formula & space group & case & method & remark & result \\
\hline
VRhAuZn & #119 & cell parameters taken from TaRhAuZn & LDA & - & density of states within about 0.2 eV of the Fermi level 0.930 states/eV per atom; mean Fermi velocity 2.058 10⁵ m/s; spin polarisation near the Fermi level 69.26 %; largest spin moment on one atom 1.297 μB \\
Ni8AgAl3 & #187 & - & PET-OMat-S (machine-learned potential) & - & formation energy -0.25 eV/atom \\
AgH & #186 & - & WC & - & calculated band gap 0.75 eV \\
ordered Ga0.5Al0.5As & #156 & - & GFN1-xTB (tight binding) & - & volume 22.8 Å³/atom \\
MgY2Ni4Sn3 & #115 & - & r²SCAN & - & density 6.992 g/cm³; mean distance to the nearest neighbour 2.636 Å; lattice constant a 4.276 Å; lattice constant c 10.30 Å; mean distance from the Sn site to its first shell of neighbours 2.514 Å \\
Sc2InS & #160 & +3.38% shear, axes [0001] and [1-100] & N12 & - & calculated band gap 0.00 eV \\
Sc4SbS3 & #139 & - & PBEsol & - & formation energy -1.64 eV/atom \\
La2Rh4FeSb3 & #115 & - & PBEsol & - & density of states within about 0.2 eV of the Fermi level 0.655 states/eV per atom; spin polarisation near the Fermi level -15.82 %; shear modulus (Hill average) 44.87 GPa; Young's modulus (Hill average) 121.1 GPa; elastic constant C11 188.7 GPa; elastic constant C12 85.71 GPa \\
Zr2NbPtS8 & #44 & - & r²SCAN+D3(BJ) & - & density of states within about 0.4 eV of the Fermi level 0.384 states/eV per atom \\
MnZn2WO6 & #1 & magnetic configuration: parallel & r²SCAN & - & net magnetic moment 0.50 μB/atom \\
Cu2Ge & #225 & - & LDA & - & elastic constant C44 31.83 GPa; Poisson's ratio (Hill average) 0.422; longitudinal speed of sound in a polycrystal 4.508 km/s; transverse speed of sound in a polycrystal 1.652 km/s; elastic Debye temperature 231.0 K \\
TiSHCl & R3m & -0.8% biaxial strain in the (0001) plane & LDA (VWN) & - & calculated band gap 1.20 eV \\
CaMg5Ga2 & #71 & - & PET-OMAD-S (machine-learned potential) & - & volume 22.7 Å³/atom \\
ordered As2S1.5Te1.5 & - & atomically thin sheet, strained -3% along both in-plane axes & HSE06@PBE & doubtful & ionization energy 5.88 eV \\
C2H6Cl2SO & P21 & - & r²SCAN+D3(BJ) & - & shortest distance from H to its first shell of neighbours 1.086 Å; longest distance from H to its first shell of neighbours 1.090 Å \\
Hf4Ni3 & #191 & - & PBEsol & without LO-TO splitting & highest zone-center phonon frequency 271 cm-1 \\
Mg2PdGaO6 & R3 & - & optB86b-vdW & - & density of states within about 0.2 eV of the Fermi level 0.596 states/eV per atom \\
Sr3Ga2As4 & C2/m & +1% uniaxial strain along [010] & PBEsol & - & density of states within about 0.2 eV of the Fermi level 0.111 states/eV per atom; energy relative to the unstrained cell 0.497 meV/atom; uniaxial stress, positive in tension 0.695 GPa \\
YGe2 & #141 & cell parameters taken from YSi2 & r²SCAN & - & density of states within about 0.2 eV of the Fermi level 0.350 states/eV per atom \\
C12H11Cl3CoN6 & #2 & 2 GPa & r²SCAN+D3(BJ) & - & lowest optical phonon at the zone centre (negative if imaginary) 20.11 cm⁻¹ \\
NaPdAu3C6N6 & #149 & - & r²SCAN & - & lattice constant a 6.332 Å; lattice constant c 8.197 Å; density 5.113 g/cm³; mean distance to the nearest neighbour 1.455 Å; shortest distance from Pd to its first shell of neighbours 2.187 Å; longest distance from Pd to its first shell of neighbours 2.187 Å \\
Mg2La2Sb2As & #139 & - & PBEsol & - & lowest optical phonon at the zone centre (negative if imaginary) -94.53 cm⁻¹ \\
Zr3PbO & #63 & - & r²SCAN & - & density of states within about 0.2 eV of the Fermi level 0.687 states/eV per atom \\
Cr2P2O7 & P21/c & - & PBEsol & - & formation energy -1.97 eV/atom \\